With r2SCAN, we obtain for Cs2CaZn3F12 [R-3m] an electron occupation of the 5p subshell per cesium atom of 6.0, a mean energy of the filled cesium 5p states measured from the Fermi level of -5.12 eV, an electron occupation of the 3d subshell per zinc atom of 9.7, a mean energy of the filled zinc 3d states measured from the Fermi level of -4.30 eV, an electron occupation of the 2p subshell per fluorine atom of 5.7 and a mean energy of the filled fluorine 2p states measured from the Fermi level of -2.19 eV.

Calculations on tetragonal intermetallic VRu$_{2}$Rh [P4/mmm] with r2SCAN yield an electron occupation of the 3d subshell per vanadium atom of 3.8, a mean energy of the filled vanadium 3d states measured from the Fermi level of -2.14 eV, an electron occupation of the 4d subshell per ruthenium atom of 7.2, a mean energy of the filled ruthenium 4d states measured from the Fermi level of -2.87 eV, an electron occupation of the 4d subshell per rhodium atom of 8.2 and a mean energy of the filled rhodium 4d states measured from the Fermi level of -3.25 eV.

With r2SCAN+rVV10, we obtain for orthorhombic rubidium potassium gold antimonide RbKAuSb [Ama2] an electron occupation of the 5s subshell per antimony atom of 1.7, a VBM-referenced center of mass of the occupied Sb 5s partial DOS of -8.45 eV, an electron occupation of the 5p subshell per antimony atom of 4.4 and a VBM-referenced center of mass of the occupied Sb 5p partial DOS of -1.37 eV.

With r2SCAN, we obtain for monoclinic AcH(CN$_{2}$) [P2$_{1}$/m] an electron occupation of the 6d subshell per actinium atom of 1.3, a VBM-referenced center of mass of the occupied Ac 6d partial DOS of -2.60 eV, an electron occupation of the 5f subshell per actinium atom of 0.4, a VBM-referenced center of mass of the occupied Ac 5f partial DOS of -2.24 eV, an electron occupation of the 2p subshell per carbon atom of 1.9 and a VBM-referenced center of mass of the occupied C 2p partial DOS of -4.77 eV.

Calculations on tetragonal intermetallic V$_{2}$NiIr$_{9}$ [P4/mmm] with r2SCAN yield an electron occupation of the 3d subshell per vanadium atom of 3.8, a mean energy of the filled vanadium 3d states measured from the Fermi level of -2.61 eV, an electron occupation of the 3d subshell per nickel atom of 8.7, a mean energy of the filled nickel 3d states measured from the Fermi level of -2.02 eV, an electron occupation of the 5d subshell per iridium atom of 7.9 and a mean energy of the filled iridium 5d states measured from the Fermi level of -3.68 eV.

Calculations on tetragonal calcium magnesium tin nitride Ca$_{2}$MgSnN [P4/mmm] with r2SCAN yield an electron occupation of the 5s subshell per tin atom of 1.7, a mean energy of the filled tin 5s states measured from the Fermi level of -6.73 eV, an electron occupation of the 5p subshell per tin atom of 4.0, a mean energy of the filled tin 5p states measured from the Fermi level of -1.08 eV, an electron occupation of the 2p subshell per nitrogen atom of 4.9 and a mean energy of the filled nitrogen 2p states measured from the Fermi level of -1.91 eV.

With r2SCAN+rVV10, we obtain for triclinic C$_{34}$H$_{26}$F$_{2}$N$_{10}$O$_{4}$Pd [P$\bar{1}$] an electron occupation of the 4d subshell per palladium atom of 8.7, a VBM-referenced center of mass of the occupied Pd 4d partial DOS of -2.22 eV, an electron occupation of the 2p subshell per carbon atom of 2.7, a VBM-referenced center of mass of the occupied C 2p partial DOS of -5.54 eV, an electron occupation of the 2p subshell per oxygen atom of 4.4 and a VBM-referenced center of mass of the occupied O 2p partial DOS of -4.11 eV.

Calculations on B2 TmIr with r2SCAN yield an electron occupation of the 5d subshell per thulium atom of 2.2, a mean energy of the filled thulium 5d states measured from the Fermi level of -3.11 eV, an electron occupation of the 5d subshell per iridium atom of 8.1 and a mean energy of the filled iridium 5d states measured from the Fermi level of -2.79 eV.